Simulation summary

According to PET-OMAD-S (machine-learned potential), BaCd₃O₄ (#221) (remark: doubtful: the cell and its end members may not have kept one structure) has an energy of mixing from CdO and BaO in the Fm-3m structure of 184.3 meV/atom.